r²SCAN predicts that LaTiAsO (space group P4/nmm) has a Vzz(O) of 0.71 ×10²¹ V/m², an asymmetry parameter of the electric field gradient at O of 0.00, an O quadrupolar coupling magnitude of 0.438 MHz and a highest NQR transition frequency for O of 0.131 MHz.

r2SCAN+rVV10 predicts that LaYH2I4 (space group P-6m2) has a Vzz(La) of 5.74 ×10²¹ V/m², an asymmetry parameter of the electric field gradient at La of 0.00, a La quadrupolar coupling magnitude of 28.6 MHz, a highest NQR transition frequency for La of 6.13 MHz, a Vzz(Y) of 2.66 ×10²¹ V/m² and an asymmetry parameter of the electric field gradient at Y of 0.00.